First-principles data

r2SCAN+rVV10 run on Hf2PNSe [R-3m, rhombohedral] finished: volume = 18.1 Å³ per atom
r2SCAN run on orthorhombic MnCoSi [Pnma], (210) surface finished: γ_surf = 2.12 J/m^2
r2SCAN run on ErFeZn2 [P1, triclinic] finished: volume = 17.5 Å³ per atom
r2SCAN run on NbVMn6 [P4/mmm, tetragonal], (1 1 3) facet finished: γ_surf = 1.86 J/m^2
r2SCAN run on FeTa3N6 [Pcca, orthorhombic] finished: maximum local moment m_max = 3.63 μ_B, saturation magnetic polarisation Js = 0.00 T, energetic preference for ferromagnetism over the lowest-lying alternative ordering = -174 meV per magnetic atom
r2SCAN+rVV10 run on PdGa2Se4 [Pnnm, orthorhombic] finished: theoretical minimum vertical gap between the valence and conduction bands = 1.62 eV
r2SCAN+rVV10 run on CuTiS2 [R3m, rhombohedral] finished: mass per unit volume = 4.51 g/cc, energy relative to competing phases = 74 meV atom⁻¹, cohesive energy Ec = 4.93 eV/atom, density of states at the Fermi level = 0.51 per eV per atom
r2SCAN+rVV10 run on AlMoO3(PO4) [R3, rhombohedral] finished: ΔEf = -2.52 eV/atom
r2SCAN run on HgF2 [P42/mnm] finished: ΔEf = -1.56 eV/atom; vs observed: HgF2 (Fm-3m): formation enthalpy -100 kcal/mol (298 K)
r2SCAN run on MgPd8Pt71 [P4/m, tetragonal], (1 0 0) facet finished: γ_surf = 2.06 J/m^2
HSE06 run on FeMoO3 [C2/m, monoclinic] finished: net magnetic moment μ = 0.40 Bohr magnetons per atom
r2SCAN+rVV10 run on MnBe2Sb [P3m1, trigonal] finished: mass per unit volume = 5.47 g/cc, energy relative to competing phases = 22 meV atom⁻¹, cohesive energy Ec = 3.67 eV/atom, density of states at the Fermi level = 0.19 per eV per atom